{"formula": "Ga2AlN3", "sg": "P63mc", "case": "neutral N vacancy (next to 4 Ga), 48-atom cell", "xc": "r2SCAN", "remark": "doubtful", "M_tot per cell [μB]": 0.187, "largest atomic spin magnetic moment [μB]": 0.009}
{"formula": "CdZnO2", "sg": "Cm, monoclinic", "case": "point defect V_{Zn}⁰, (10-10) biaxial strain ε = +3% (indexed on the ordered crystal's axes), 36 atoms per cell, elemental reference states", "xc": "PBE", "formation enthalpy [eV]": 5.05}
{"formula": "L10 MgIn(110) surface", "case": "film thickness 9.3 Å", "xc": "PBEsol", "N(E) within ~0.2 eV of EF [states/eV per atom]": 0.455}
{"formula": "rock-salt SnSe", "case": "point defect Sn_{Se}⁰, 32 atoms per supercell", "xc": "PBEsol", "theoretical highest occupied to lowest unoccupied eigenvalue gap [eV]": 0.000}